DFT results

SmRuGe (samarium ruthenium germanide) in No. 129, (100) slab, 6.4 Å slab / PBEsol+DMFT / largest lasting moment of a d shell in the paramagnet 0.155 μB / largest instantaneous moment of a d shell 1.491 μB / mass enhancement of the quasiparticles 1.096